Simulation summary

triclinic C9H9ClCuN5 (P-1, triclinic) / r²SCAN+rVV10 / hull distance: 281 meV/atom / atomisation energy per atom: 4.79 eV/atom / crystallographic density D_x: 1.88 g/cm^3
BaIn2Sn2 (I4/mmm) / r²SCAN / electronic DOS at the Fermi energy: 0.41 per eV per atom
monoclinic BaIrLa3 (C2/m, monoclinic) / r²SCAN / total magnetic moment per atom: 0.00 Bohr magnetons per atom
cubic AlCr6Si (Pm-3, cubic) / r²SCAN / unscreened Drude plasma energy: 2.80 eV / lowest plasmon energy ħω_pl: 20.12 eV / solar energy absorption of an opaque layer: 43 % / visible light transmittance of a 10 nm film: 17 % / average interband contribution to Im(ε) in the 800–2500 nm range: 35
rhombohedral Co15Cu2La2 (R-3m, rhombohedral) / r²SCAN / plasma energy ħω_p: 3.10 eV / Fermi-surface rms average of v_F: 2.60 ×10⁵ m/s / ρ_0λ product: 18.5 ×10⁻¹⁶ Ω m² / min. plasma freq.: 3.05 eV / Drude plasma energy (maximum over directions): 3.13 eV / resistivity scaling figure of merit ρλ for the best axis: 18.1 ×10⁻¹⁶ Ω m²
La3Ni2In7 (Cmmm) / r²SCAN / electronic DOS at the Fermi energy: 0.57 per eV per atom
Ti4Sn2CN (P-3m1) / r²SCAN / average Bader charge of Ti: 1.47 e / average Bader charge of Sn: -0.90 e / average Bader charge of C: -2.10 e / average Bader charge of N: -1.96 e
hexagonal AuInYb (P-62m, hexagonal) / r²SCAN / average atomic basin volume of ytterbium from Bader analysis: 16.8 Å3 / average atomic basin volume of gold from Bader analysis: 28.6 Å3 / average atomic basin volume of indium from Bader analysis: 23.5 Å3